Simulation summary

At the r2SCAN level, TiRh4Al5 (P4/mmm) shows a resistivity times mean free path along worst axis of 32.1 ×10⁻¹⁶ Ω m². According to r2SCAN, Cu2AuZn5 (Fmmm) has a resistivity times mean free path along worst axis of 9.35 ×10⁻¹⁶ Ω m².